monoclinic As2PTeY4 (#10) by r²SCAN+rVV10 => interband ε2 (0.5 eV) 2.2, interband ε2 (0.75 eV) 0.74, interband ε2 (1 eV) 0.26, interband ε2 (1.25 eV) 0.21, interband ε2 (1.5 eV) 2.0, interband ε2 (2 eV) 5.3
orthorhombic AlPtSc2 (#25) by r2SCAN => interband ε2 (0.5 eV) 32, interband ε2 (0.75 eV) 45, interband ε2 (1 eV) 20, interband ε2 (1.25 eV) 19, interband ε2 (1.5 eV) 19, interband ε2 (2 eV) 17
monoclinic Ge5Se6 (#12) by r2SCAN => interband ε2 (0.5 eV) 58, interband ε2 (0.75 eV) 22, interband ε2 (1 eV) 9.9, interband ε2 (1.25 eV) 5.2, interband ε2 (1.5 eV) 7.3, interband ε2 (2 eV) 30
monoclinic HfMg2N4Nb (#10) by r2SCAN => interband ε2 (0.5 eV) 1.3, interband ε2 (0.75 eV) 0.45, interband ε2 (1 eV) 0.32, interband ε2 (1.25 eV) 0.30, interband ε2 (1.5 eV) 2.0, interband ε2 (2 eV) 0.31
monoclinic Cu3Pd2Ti2 (#12) by r2SCAN => interband ε2 (0.5 eV) 40, interband ε2 (0.75 eV) 30, interband ε2 (1 eV) 26, interband ε2 (1.25 eV) 25, interband ε2 (1.5 eV) 24, interband ε2 (2 eV) 21
orthorhombic Ag3CuSr2 (#69) by r2SCAN => interband ε2 (0.5 eV) 42, interband ε2 (0.75 eV) 16, interband ε2 (1 eV) 7.4, interband ε2 (1.25 eV) 13, interband ε2 (1.5 eV) 17, interband ε2 (2 eV) 12
tetragonal AlCLaY2 (#123) by r2SCAN => interband ε2 (3 eV) 9.2, interband ε2 (5 eV) 5.9
tetragonal Al4Ba2Ga3Mg (#115) by r2SCAN => interband ε2 (0.5 eV) 51, interband ε2 (0.75 eV) 37, interband ε2 (1 eV) 30, interband ε2 (1.25 eV) 22, interband ε2 (1.5 eV) 23, interband ε2 (2 eV) 30
TiRhCu (C2/c) by r2SCAN => interband ε2 (3 eV) 22, interband ε2 (5 eV) 11
tetragonal Co3FeGa2 (#123) by r2SCAN => interband ε2 (3 eV) 13, interband ε2 (5 eV) 7.6
orthorhombic Ca8Si11 (#44) by r2SCAN => interband ε2 (0.5 eV) 31, interband ε2 (0.75 eV) 23, interband ε2 (1 eV) 15, interband ε2 (1.25 eV) 14, interband ε2 (1.5 eV) 11, interband ε2 (2 eV) 11
trigonal EuINiO6 (#149) by r2SCAN => interband ε2 (3 eV) 0.93, interband ε2 (5 eV) 2.6
orthorhombic AlAu6Pd (#38) by r2SCAN => interband ε2 (0.5 eV) 155, interband ε2 (0.75 eV) 58, interband ε2 (1 eV) 35, interband ε2 (1.25 eV) 22, interband ε2 (1.5 eV) 15, interband ε2 (2 eV) 9.4
Sc3HfPt4 (Pmmm) by r2SCAN => interband ε2 (3 eV) 2.7, interband ε2 (5 eV) 19
orthorhombic CaSb2Zn (#62) by r²SCAN+rVV10 => interband ε2 (3 eV) 28, interband ε2 (5 eV) 9.0
monoclinic BrLa4P2Se (#10) by r²SCAN+rVV10 => interband ε2 (3 eV) 4.2, interband ε2 (5 eV) 7.4
monoclinic GePt3 (#12) by r2SCAN => interband ε2 (0.5 eV) 53, interband ε2 (0.75 eV) 37, interband ε2 (1 eV) 32, interband ε2 (1.25 eV) 31, interband ε2 (1.5 eV) 34, interband ε2 (2 eV) 32
orthorhombic AuMg5 (#63) by r2SCAN => interband ε2 (0.5 eV) 117, interband ε2 (0.75 eV) 70, interband ε2 (1 eV) 54, interband ε2 (1.25 eV) 45, interband ε2 (1.5 eV) 25, interband ε2 (2 eV) 12
Sc6SiBi2 (P-62m) by r2SCAN => interband ε2 (3 eV) 12, interband ε2 (5 eV) 12
trigonal C2Ga2MnTa3 (#156) by r2SCAN => interband ε2 (3 eV) 17, interband ε2 (5 eV) 12
rhombohedral AlCuNiY (#160) by r2SCAN => interband ε2 (0.5 eV) 65, interband ε2 (0.75 eV) 39, interband ε2 (1 eV) 22, interband ε2 (1.25 eV) 15, interband ε2 (1.5 eV) 12, interband ε2 (2 eV) 12
tetragonal Ba2Ga4GePd3 (#115) by r2SCAN => interband ε2 (3 eV) 7.8, interband ε2 (5 eV) 4.9
cubic Fe2GaIr (#216) by r2SCAN => interband ε2 (3 eV) 20, interband ε2 (5 eV) 9.0
monoclinic Ni8P2Sc (#12) by r2SCAN => interband ε2 (0.5 eV) 104, interband ε2 (0.75 eV) 62, interband ε2 (1 eV) 45, interband ε2 (1.25 eV) 34, interband ε2 (1.5 eV) 25, interband ε2 (2 eV) 19
tetragonal Cu4Ni2Sr (#139) by r2SCAN => interband ε2 (0.5 eV) 61, interband ε2 (0.75 eV) 53, interband ε2 (1 eV) 42, interband ε2 (1.25 eV) 30, interband ε2 (1.5 eV) 27, interband ε2 (2 eV) 19
tetragonal GeMgRh2 (#123) by r2SCAN => interband ε2 (0.5 eV) 53, interband ε2 (0.75 eV) 25, interband ε2 (1 eV) 22, interband ε2 (1.25 eV) 24, interband ε2 (1.5 eV) 21, interband ε2 (2 eV) 17
Tb3ReB7 (Cmcm) by r2SCAN => interband ε2 (0.5 eV) 25, interband ε2 (0.75 eV) 18, interband ε2 (1 eV) 21, interband ε2 (1.25 eV) 18, interband ε2 (1.5 eV) 14, interband ε2 (2 eV) 13
rhombohedral Co2CuNi4 (#166) by r2SCAN => interband ε2 (3 eV) 13, interband ε2 (5 eV) 4.1
Fe2In2O7 (Fd-3m) by r²SCAN+U => interband ε2 (3 eV) 6.0, interband ε2 (5 eV) 5.5
tetragonal ordered Sn2.5Ge0.5Sb2 (#139) by r²SCAN+rVV10 => interband ε2 (0.5 eV) 63, interband ε2 (0.75 eV) 44, interband ε2 (1 eV) 82, interband ε2 (1.25 eV) 69, interband ε2 (1.5 eV) 36, interband ε2 (2 eV) 20
monoclinic Au7Cu2Ga2 (#12) by r2SCAN => interband ε2 (3 eV) 8.7, interband ε2 (5 eV) 5.6
rhombohedral Ag2Ga13 (#166) by r2SCAN => interband ε2 (3 eV) 16, interband ε2 (5 eV) 3.4